With DFT (r2SCAN), we obtain for the (10-10) surface plane of calcium palladium indium germanide (Ca3Pd2In3Ge) in P-62m, No. 189 (thickness t = 13.1 Å) an electronic density of states near the Fermi level (within about 0.2 eV) of 0.352 states/eV per atom. With BLYP, we obtain for the (11-20) surface plane of vanadium gallium carbide (V2GaC) in R-3m, No. 166 (thickness t = 8.7 Å) an electronic density of states near the Fermi level (within about 0.2 eV) of 0.710 states/eV per atom. With hybrid DFT (HSE06), we obtain for the (11-20) surface plane of Mg-Ir-Ag compound Mg6Ir2Ag in P-3m1, No. 164 (thickness t = 6.8 Å) an electronic density of states near the Fermi level (within about 0.2 eV) of 0.394 states/eV per atom. Calculations on the (110) surface of CrIrAl2 in Fm-3m (6.4 Å film) with DFT-PBEsol yield an electronic density of states near the Fermi level (within about 0.2 eV) of 0.499 states/eV per atom and a largest on-site spin moment of 3.171 Bohr magnetons. Calculations on the (11-20) surface plane of La-Au-Zn-Al compound LaAu2ZnAl2 in P-3m1, No. 164 (thickness t = 8.8 Å) with WC (remark: doubtful) yield an electronic density of states near the Fermi level (within about 0.2 eV) of 0.601 states/eV per atom. With DFT-PBEsol, we obtain for the (10-10) surface plane of hafnium tin germanide (Hf6Sn2Ge) in P-62m, No. 189 (thickness t = 6.5 Å) an electronic density of states near the Fermi level (within about 0.2 eV) of 1.321 states/eV per atom. Calculations on the (0 0 1) surface plane of calcium copper phosphide (CaCuP2) in Cmcm, No. 63 (thickness t = 12.8 Å) with DFT (LDA) (remark: doubtful: the cells may differ in a second way, such as a distortion that only some of them made, so their differences needn't come from the stated change) yield an electronic density of states near the Fermi level (within about 0.2 eV) of 0.180 states/eV per atom. With WC, we obtain for a (10-10) film of Pt (thickness ≈ 10 Å, Ir substituted for the outermost Pt) (remark: doubtful) an electronic density of states near the Fermi level (within about 0.2 eV) of 1.368 states/eV per atom. Calculations on the (1 0 0) surface plane of magnesium silicide (Mg3Si2) in P43212, No. 96 (thickness t = 10.4 Å) with DFT (LDA) yield an electronic density of states near the Fermi level (within about 0.2 eV) of 0.276 states/eV per atom. Calculations on the (11-20) surface plane of vanadium gold aluminum carbide (V4AuAlC2) in P-6m2, No. 187 (thickness t = 4.3 Å) with DFT (LDA) yield an electronic density of states near the Fermi level (within about 0.2 eV) of 0.611 states/eV per atom. With hybrid DFT (HSE06), we obtain for the (11-20) surface plane of Sc-Pt-Au-Zn compound Sc4PtAu2Zn in R-3m, No. 166 (thickness t = 11.7 Å) an electronic density of states near the Fermi level (within about 0.2 eV) of 0.520 states/eV per atom. With DFT-PBEsol, we obtain for the (10-10) surface of TaFeB in P-62m (20.5 Å film) (remark: doubtful: the cells may be in different spin or electronic states, so their differences needn't come from the stated change) an electronic density of states near the Fermi level (within about 0.2 eV) of 0.611 states/eV per atom. Calculations on titanium cobalt sulfide (Ti3CoS6) in R-3, No. 148 with MVS yield an electronic density of states near the Fermi level (within about 0.2 eV) of 0.529 states/eV per atom. With hybrid DFT (HSE06), we obtain for a cubic ZrPt3(1 1 1) slab (thickness t = 9.2 Å) (remark: doubtful) an electronic density of states near the Fermi level (within about 0.2 eV) of 0.392 states/eV per atom. Calculations on the (1 1 0) surface plane of Ti-Mo-Al compound Ti2MoAl in P4/mmm, No. 123 (thickness t = 6.8 Å) with DFT-PBEsol yield an electronic density of states near the Fermi level (within about 0.2 eV) of 1.130 states/eV per atom. Calculations on the (0 1 0) surface plane of Sc-Zn-Sn compound Sc6Zn5Sn in Cmmm, No. 65 (thickness t = 7.1 Å) with HSEsol yield an electronic density of states near the Fermi level (within about 0.2 eV) of 0.685 states/eV per atom. With DFT-PBEsol, we obtain for a (110) film of HfTiNbSn (about 12 Å thick) an electronic density of states near the Fermi level (within about 0.2 eV) of 0.998 states/eV per atom. Calculations on a (0001) film of V-Ru compound V2Ru (approx. thickness: 13 Å, orientation: {111} (parent cubic basis), substitution: Nb for outermost V) with HISS yield an electronic density of states near the Fermi level (within about 0.2 eV) of 0.584 states/eV per atom. With DFT-PBEsol, we obtain for the (10-10) surface plane of zirconium rhodium germanide (ZrRh3Ge2) in P63/mmc, No. 194 (thickness t = 7.3 Å) an electronic density of states near the Fermi level (within about 0.2 eV) of 0.678 states/eV per atom. With HSE12s, we obtain for yttrium palladium arsenide (YPdAs2) in P4/nmm, No. 129 an electronic density of states near the Fermi level (within about 0.2 eV) of 0.565 states/eV per atom. With r²SCAN+SOC, we obtain for a V4AuSiC2(11-20) slab in P-6m2, No. 187 (thickness t = 5.8 Å) an electronic density of states near the Fermi level (within about 0.2 eV) of 0.816 states/eV per atom. With hybrid DFT (HSE06), we obtain for the (1 0 0) surface plane of Rh-Ag-Ga compound Rh2AgGa2 in P4/mbm, No. 127 (thickness t = 3.5 Å) an electronic density of states near the Fermi level (within about 0.2 eV) of 0.302 states/eV per atom. Calculations on the (1 1 0) surface plane of Ba-Ir-Pd-In compound Ba2IrPdIn4 in Amm2, No. 38 (thickness t = 9.8 Å) with r²SCAN+D3(BJ)-ATM yield an electronic density of states near the Fermi level (within about 0.2 eV) of 0.563 states/eV per atom. With hybrid DFT (HSE06), we obtain for the (110) surface of Pd2P in Fm-3m (10.0 Å film) an electronic density of states near the Fermi level (within about 0.2 eV) of 0.499 states/eV per atom.